## Na2RbS3 [Amm2, no. 38]
DFT (PBE) results
ρ_calc: 2.276 g/cc
mean nearest-neighbor separation: 2.581 Å
unit cell dimension a: 5.778 Å
b: 13.95 Å
unit-cell parameter c: 8.242 Å
mean distance d_avg of the 6 nearest atoms from the Rb site: 3.249 Å

## ScGaAl6N8 [Pm, no. 6]
DFT (PBEsol) results
ρ_calc: 3.661 g/cc
mean nearest-neighbor separation: 1.904 Å
unit cell dimension a: 5.498 Å
b: 3.164 Å
unit-cell parameter c: 10.13 Å
lattice angle β of the conventional cell: 90.14 degrees